At the GGA-PBEsol level, the La2PdIn2(0 1 0) surface in C2/m, no. 12 (4.0 Å slab) shows a density of states within about 0.2 eV of the Fermi level of 1.083 states/eV per atom.

At the HSE level, the (110) surface of TiIn in Pmma (10.2 Å film) shows a density of states within about 0.2 eV of the Fermi level of 0.583 states/eV per atom.

According to GGA-PBEsol, the MgAg8In2(1 0 0) surface in C2/m, no. 12 (13.9 Å slab) (remark: doubtful) has a density of states within about 0.2 eV of the Fermi level of 0.306 states/eV per atom.

According to HSE03, the GdCuCd(10-10) surface in P-62m, no. 189 (19.2 Å slab) has a density of states within about 0.2 eV of the Fermi level of 0.657 states/eV per atom, a spin polarisation near the Fermi level of 28.32 % and a largest spin moment on one atom of 7.406 μB.

According to HSE, the Cu2SbTe3(0 1 0) surface in Cc, no. 9 (14.7 Å slab) has a density of states within about 0.2 eV of the Fermi level of 0.336 states/eV per atom.

At the mBEEF level, HfPtNiZn in I-4m2, no. 119 shows a density of states within about 0.2 eV of the Fermi level of 0.349 states/eV per atom and a mean Fermi velocity of 2.693 10⁵ m/s.

According to LDA, La2InGe in Amm2 has a density of states within about 0.2 eV of the Fermi level of 1.003 states/eV per atom and a mean Fermi velocity of 2.347 10⁵ m/s.

According to GGA-PBEsol, the (010) surface of Ca2GaSi in Amm2 (8.8 Å film) has a density of states within about 0.2 eV of the Fermi level of 0.482 states/eV per atom.